Computed values

compound; symmetry; system; functional; result
Ti5Te4; I4/m; -3% uniaxial strain along [110]; r2SCAN; "E_strained − E_unstrained 6.474 meV atom⁻¹; uniaxial stress (tension positive) -3.170 GPa"
Ni3Si; Pm-3m; -2% biaxial strain in the (110) plane; AM05; mean atomic volume 10.1 Å³ per atom
RuNi2Si2; I4/mmm; -; SevenNet-0 (machine-learned potential); mean atomic volume 12.6 Å³ per atom
COS; R3m; at 3 GPa; r2SCAN-L; calculated minimum vertical band gap 4.681 eV
MAX-phase Ti2GaN; -; +1.6% uniaxial strain along [1-100]; HSE06; calculated VBM–CBM gap 0.00 eV
CoNi7B4; Amm2; +2% uniaxial strain along [001]; r2SCAN; magnetic moment per atom 0.12 Bohr magnetons per atom
TaHf2P3; Immm; at 3 GPa; r2SCAN; "lattice parameter a 3.621 Å; unit-cell edge length b 5.129 Å; lattice constant c 10.88 Å; density 10.36 g/cm3; mean nearest-neighbour (NN) spacing 2.548 Å; average nearest-neighbor distance at the 6-coordinate Hf site 2.571 Å"
CrPd4Au3; I4/mmm; no spin; WC; calculated VBM–CBM gap 0.00 eV
La4InGa3O12; P-1; -; HSE06; bulk modulus B 171 GPa
Cd3SSe2; P3m1; -; LDA; electron effective mass 0.06 m0
Pb7Se6Te; R3m; -; r2SCAN; ΔHf -0.46 eV/atom
C8H12; C2/c; at 6 GPa; HSE06+D3(BJ); electron effective mass 0.94 m0